When a (011) slab of (CO2)(SO2F2) (space group Cmm2, no. 35) is calculated with r²SCAN+rVV10, the surface energy is 0.1 J/m².
When Pd2AgAu3 (space group Amm2, no. 38) is calculated with r2SCAN meta-GGA, the net spin moment is 0.0 μB/atom.